With r2SCAN+rVV10, we obtain for BaGaLaSe<sub>4</sub> (space group P2<sub>1</sub>/m, monoclinic) an electrons per atom (filled shells, Ba 5p) of 6.0, a band centre from the valence band top (filled shells, Ba 5p) of -13.05 eV, an electrons per atom (filled shells, La 5d) of 1.7, an electrons per atom (filled shells, La 4f) of 0.2, a band centre from the valence band top (filled shells, La 4f) of -1.53 eV and an electrons per atom (filled shells, Ga 4s) of 1.0.